First-principles data

r²SCAN gives the (0001) surface of Li2NiMo3N6 (space group P6322) a surface energy of 1.65 J m⁻².
r²SCAN predicts that a (1 1 0) slab of Heusler Rh2MnGe (space group Fm-3m) has a surface energy of 1.54 J m⁻².
PBEsol predicts that a (01-18) slab of HfN (space group R-3m) has a surface energy of 2.28 J m⁻².
r²SCAN gives a (1 0 0) slab of CdCr2S3 (space group Cc) a surface energy of 0.49 J m⁻².